We ran r²SCAN on triclinic MoZr₇O₁₆ (No. 1) and found that its density is 6.08 g/cm³, its energy above competing phases is 48 meV/atom and its cohesive energy is 7.28 eV/atom. We ran r2SCAN+U on rhombohedral ZrMnO₃ (No. 148) and found that its density is 5.23 g/cm³ and its energy above competing phases is 40 meV/atom.